Simulation summary

crystal, case, functional, remark, segregation energy of the defect from the MoSi₂ lattice interior (negative = trapped at the boundary) [eV]
diffusion of the pair of substitutional As and a vacancy on Si sites along the (112)[1-10] symmetric tilt grain boundary in C11b MoSi2, -, PBEsol, not checked against measurements, -1.95
diffusion of the interstitial C along the coincidence interface of tetragonal MoSi2(110) with Ta-terminated WC-type TaN(0001), "surface cell ratio 4:9, misorientation 0.1°, ε1 = 2.8% and ε2 = 2.5% in TaN", r2SCAN, this method missed its lab check; an idealized interface, -4.11